Task: estimate the r²SCAN result for the neutral v_Mg defect in MgY₂HfO₆ (space group R3) (40 atoms per supercell).
Answer: net spin magnetic moment per cell 2 Bohr magnetons and largest single-site spin moment (m_max) 0.542 Bohr magnetons

Task: estimate the DFT-LDA result for the neutral Ta_V defect in Ta₂VRu₅ (space group Pbam) (32-atom simulation cell, with respect to the elemental phases) (remark: doubtful: it includes the strain energy of another functional's geometry).
Answer: formation energy E_f -0.35 eV

Q: What does BEEF-vdW give for the neutral v_Ti defect (next to 4 Ge and 6 Si) in Ti₃TaGe₂Si₆ (space group C222) (48 atoms per supercell)?
A: The DOS within ~0.4 eV of E_F is 0.317 states/eV per atom.

Q: What does PBEsol+DMFT give for Mn₆Cu₅AuGa₆ (space group P6̄2m) (long dopant–dopant distance)?
A: The largest screened d-shell local moment in the paramagnetic phase is 3.135 Bohr magnetons and the maximum equal-time d-shell moment is 3.374 Bohr magnetons.

Q: What does r2SCAN+D3(BJ) give for a (010)-oriented surface of Ca₃Zn₂Ge₄ (space group C2/m) (d_slab = 8.4 Å)?
A: The DOS within ~0.2 eV of E_F is 0.329 states/eV per atom.

Q: What does GGA-PBEsol give for Hg₂Sb₂O₇ (space group Fd3̄m)?
A: The DOS within ~0.4 eV of E_F is 0.251 states/eV per atom.

Task: estimate the MVS result for the S_N defect (site 2 of 3) in Al₂B₄N₅P (space group P1) (substitution level 1/15).
Answer: theoretical largest spacing between adjacent energy levels near the Fermi level 1.567 eV and theoretical energy separation between the highest filled and lowest empty states 0.124 eV

Q: What does GGA-PBEsol give for Ga₃Al₂N₂P₃ (space group I4̄m2)?
A: The ΔE_f is -0.46 eV atom⁻¹.